Calculated properties

Calculations on an additional magnesium atom in the amorphous Ru50Ti50 matrix (relaxed from the largest voids, mean over sites) with r²SCAN (remark: not checked against measurements; a learned potential made the glass) yield a solution energy (against bulk Mg) of 0.72 eV and a solution energy at the easiest hop's saddle (against bulk Mg) of 1.52 eV.
Calculations on the gas-phase silylation Pt(MeCp)(CH3)3 + SiHCl3 → Pt(SiCl3)(MeCp)(CH3)2 + CH4 with transition-state theory with Eckart tunneling on PW6B95-D3(BJ)//ωB97X-D3(BJ) (remark: not checked against measurements; part of the path wasn't followed, so the barrier may be higher) yield a log10 of the rate constant in cm³ molecule⁻¹ s⁻¹ (100 °C, high-pressure limit) of -33.3, a log10 of the rate constant in cm³ molecule⁻¹ s⁻¹ (200 °C, high-pressure limit) of -29.5, a log10 of the rate constant in cm³ molecule⁻¹ s⁻¹ (300 °C, high-pressure limit) of -27.0 and a log10 of the rate constant in cm³ molecule⁻¹ s⁻¹ (400 °C, high-pressure limit) of -25.2.
Calculations on an In atom (bonded to 6 O; 3.67 Å from the defect) at an O vacancy holding two H (charge 0; as two H on metals; the missing O was bonded to 3 In and 1 Zn; nearest metals Zn at 1.9 Å, In at 2.1 Å, In at 2.2 Å, In at 2.8 Å and In at 3.0 Å) in indium zinc oxide (amorphous, 1 In per 1 Zn) with r²SCAN (remark: not checked against measurements; a learned potential made the glass; with the core hole its sign may differ) yield an initial-state In 1s binding-energy shift (relative to its element's mean in the defect-free film) of -0.36 eV and an initial-state In 1s binding-energy shift (relative to the same atom without the defect) of 0.02 eV.
Calculations on a C atom (bonded to 3 H and C; one of 2 alike) of intact adsorbed iPrOH on bare Pd(111) surface (coverage 0.95 per nm²) with r2SCAN ΔSCF on r2SCAN+rVV10 geometries (remark: not checked against measurements) yield a core-level C 1s binding-energy shift (relative to C bonded to 3 H and C in gaseous iPrOH, a mean over 2 such atoms, after adding the adsorbate-free surface's work function) of -1.09 eV, an initial-state part of the C 1s shift (relative to C bonded to 3 H and C in gaseous iPrOH, a mean over 2 such atoms, after adding the adsorbate-free surface's work function) of 1.17 eV and a final-state (screening) part of the C 1s shift (relative to C bonded to 3 H and C in gaseous iPrOH, a mean over 2 such atoms, after adding the adsorbate-free surface's work function) of -2.26 eV.
Calculations on a bilayer of GaSe-type Ga2SSe (S-Ga-Ga-Se from the bottom) on GaSe midway between AbbA BccB and AbbA CaaC stacking (sites lettered from the bottom, anions in capitals, strained to a common lattice) with HSE06-D3(BJ) on r2SCAN+rVV10 geometries (remark: not checked against measurements; sensitive to the layer spacing, which this method didn't relax) yield an energy relative to AbbA BccB stacking of 22.08 meV per unit cell.
Calculations on CO on 1 ML H-capped 4H-SiC(000-1) (one H atop each top C) (coverage 1.02 per nm², intact) with rev-vdW-DF2//r2SCAN+rVV10 (remark: not checked against measurements) yield an adsorption energy (negative if bound) of -0.10 eV.
Calculations on an Y atom occupying an Al lattice site in indium aluminum arsenide (InAl3As4) in P-43m (an ordered alloy, in the growth that favours it most, with chemical potentials relative to the elements of -2.86 eV for Y and -0.47 eV for Al) with r2SCAN with HSE06 band edges (remark: not checked against measurements) yield a formation energy with Fermi level at valence band top (charge 0) of 1.88 eV and a formation energy with Fermi level in mid gap of 1.88 eV.
With RPBE at r2SCAN's lattice, we obtain for an Al atom occupying a La lattice site in A-La2O3 (charge -1, Cs but nearly C3v symmetry, local vibrational mode: the highest of 4) (remark: its lab check passed, but had no case like this) a harmonic wavenumber of 665 cm-1.
Calculations on the recoil ejection of Si(NH2)2 from the surface of NH2/NH-terminated a-Si3N4, reconstructed, then dosed with HF at 1.7 nm⁻² (kick along the outward normal to the group Si(NH2)2 as a whole, which has 2 Si-N bonds to the surface and whose Si lies 1.98 Å below the highest atom, 1.16 nm² cell at 0 K, one trajectory after a recoil of 13.83 eV) with r2SCAN molecular dynamics (remark: a learned potential made the glass) yield a kinetic energy of the Si(NH2)2 along the normal (at 8.11 fs) of 11.46 eV, a kinetic energy of the Si(NH2)2 along the normal (at 16.86 fs) of 7.71 eV, a kinetic energy of the Si(NH2)2 along the normal (at 28.86 fs) of 3.84 eV, a kinetic energy of the Si(NH2)2 along the normal (at 48.36 fs) of 1.19 eV, a kinetic energy of the Si(NH2)2 along the normal (at 78.3 fs) of 0.67 eV and a kinetic energy of the Si(NH2)2 along the normal (at 114.73 fs) of 0.57 eV.
With PBEsol on r2SCAN geometries, we obtain for In interstitial migration in molybdenum nitride (MoN) in Pnma (axes b < c < a) (remark: not checked against measurements; the perfect host can distort, which makes this less sure) a migration barrier (along [010]) of 2.84 eV, a upper bound on the migration barrier (in all three dimensions) of 3.00 eV, a solution energy at the highest saddle (against bulk In) of 14.10 eV, an energy of the true interstitial above the lowest form, where it takes a host atom's site of 2.59 eV and a migration barrier as a true interstitial, never resting on a host atom's site of 1.01 eV.
Calculations on the protolytic elimination of HF from WF6 + PH3 to form W(PH2)F5 in the gas phase with transition-state theory with Eckart tunneling on r2SCAN-D4//ωB97X-D3(BJ) (remark: the same calculation in ωB97M-V missed its lab check on rates) yield a log10 of the rate constant in cm³ molecule⁻¹ s⁻¹ (100 °C, high-pressure limit) of -35.0, a log10 of the rate constant in cm³ molecule⁻¹ s⁻¹ (200 °C, high-pressure limit) of -30.4, a log10 of the rate constant in cm³ molecule⁻¹ s⁻¹ (300 °C, high-pressure limit) of -27.3 and a log10 of the rate constant in cm³ molecule⁻¹ s⁻¹ (400 °C, high-pressure limit) of -25.1.
Calculations on C replacing Hf near the interface of an amorphous HfO2 layer on amorphous SiO2 (0.1 Å into the amorphous SiO2 from interface 2, at a site bonded to 7 O) with HSE (remark: one site in one model; this method missed its lab check) yield an isotropic C-13 hyperfine coupling of the atom with the most spin (charge state -3) of 53.6 MHz.
With r²SCAN, we obtain for rock salt ZnO with Sc on 8.33% of the cation sites and compensating vacancies on 4.17% of the cation sites (stress-free, one quasi-random Zn42Sc4O48 cell) (remark: the same calculation in r2SCAN+rVV10 missed its lab check) an energy relative to the wurtzite phase of 108.5 meV per formula unit.
Calculations on an In atom (bonded to 6 O; to 5 O without the defect; 2.56 Å from the defect) at interstitial H (charge +1; as a hydroxyl; nearest metals In at 2.6 Å, Zn at 2.6 Å, In at 2.7 Å, In at 2.7 Å and In at 3.0 Å) in indium zinc oxide (amorphous, 2 In per 1 Zn) with HSE06 on r2SCAN geometries (remark: such values missed their lab check, which had only other elements; a learned potential made the glass; includes a lasting rearrangement of the glass) yield a quadrupole coupling C_Q of ¹¹⁵In of 171 MHz.
Calculations on a C atom (in C5H5Ru; bonded to H, 2 C and Ru; one of 5 alike) of reacted RuCp2 (split into C5H5Ru (on Rh) and C5H5 (on Rh)) on bare Rh(111) (coverage 1.01 per nm²) with PBEsol ΔSCF on r2SCAN+rVV10 geometries (remark: its lab check passed, but had no case like this; other products may be lower) yield a core-level C 1s binding energy (from the Fermi level, calibrated to one measured line) of 284.56 eV.
Calculations on gaseous MoCl(CO) (name: carbonylchloromolybdenum) with binary-encounter-Bethe (BEB) theory on G0W0 levels//ωB97X-D3(BJ) (remark: not checked against measurements) yield a total electron-impact ionization cross section at 70 eV of 12.6 Å², a total electron-impact ionization cross section at 100 eV of 12.2 Å², a total electron-impact ionization cross section at 200 eV of 9.66 Å², a total electron-impact ionization cross section at 500 eV of 5.69 Å² and a total electron-impact ionization cross section at 1000 eV of 3.46 Å².
Calculations on a Si atom occupying an O lattice site in α-Al2O3 with HSE yield a relaxation energy (hole capture at charge +3) of 1.85 eV, a mean phonon energy (hole capture at charge +3) of 72 meV, a lower bound on the Huang Rhys factor (hole capture at charge +3) of 25.6, a classical barrier to nonradiative capture (hole capture at charge +3) of 0.79 eV and an emission peak if radiative (hole capture at charge +3) of 2.41 eV.
Calculations on gaseous MoO(SiCl3)F3 with ωB97X-D3(BJ) yield a dipole moment of 0.44 D.
Calculations on an O atom (in C10H10O3Sc; bonded to 2 O) of the adsorbed product of the step O-Sc(C5H5)2* + O3 → O-Sc(C5H5)(C5H5O3)* (earlier: ScCp3 binds at O-H and loses Cp as CpH) on α-cristobalite SiO2(101) with 4.9 single silanols per nm² (coverage 0.61 per nm²) with PBEsol ΔSCF on r2SCAN+rVV10 geometries (remark: not checked against measurements; the product may have lower forms; less sure, as electrons probably drifted into a level that the hole pulls down) yield a core-level O 1s binding-energy shift (relative to O bonded to 2 O in gaseous O3) of -7.70 eV.
With r2SCAN+rVV10, we obtain for InMe3 adsorbed on Si(100)-(2×1), with one Br on each dimer atom (coverage 0.85 per nm², intact) (remark: not checked against measurements; at best metastable, as a reacted form is lower in r2SCAN+rVV10) an adsorption energy (negative if bound) of -0.49 eV.
Calculations on a (001) superlattice of perovskite SrTiO3 and SrHfO3 (2 and 2 cation planes in turn, stress-free, space group Pmc21, pseudocubic axes a ≤ b, single domain at 0 K and fixed strain) with GGA-PBEsol (remark: the same calculation in r2SCAN+rVV10 missed its lab check; the cell is polar, so this may be a frozen ferroelectric's response; omits the quantum motion that keeps real SrTiO3 non-polar) yield a mean static permittivity of 39.0, a static permittivity normal to the layers of 47.5, a static permittivity along a of 34.7, a static permittivity along b of 34.7 and a static permittivity along c of 47.5.
With r²SCAN, we obtain for vacancy-mediated migration of Ag in zirconium boride (ZrB2) in P6/mmm (on Zr's site, paired with a vacancy of Zr, rich limits set by the pure elements or spontaneous vacancies, ignoring other compounds) (remark: this method missed its lab check; may not be converged with the cell's size; diffusion in real samples may be far faster) an activation energy of diffusion with equilibrium vacancies (Zr-rich) of 9.85 eV and an activation energy of diffusion with equilibrium vacancies (B-rich) of 6.65 eV.
With r²SCAN, we obtain for Ti on the Al sublattice at the Σ7 (321)[-111] symmetric tilt GB of CsCl-ordered RuAl (substituting for Al 1.3 Å from the boundary plane, one solute atom per 1.00 nm²) (remark: not checked against measurements) a segregation energy from a substitutional site in bulk RuAl (negative if bound) of 0.22 eV.
With DD-PBE0 on HSE06 geometries, we obtain for the P–Al complex (P_Si–Al_Si) in sinoite (Si2N2O) (charge +1, spin 1/2, about C1 symmetry, nucleus: Al with 1 O at 1.74 Å and 3 N at 1.79 to 1.92 Å, part of the defect, 1.92 Å from the atom with the most spin) a quadrupole coupling eQVzz/h of ²⁷Al of 11.1 MHz and a net spin on the atom (in its Voronoi cell) of -0.004 electrons.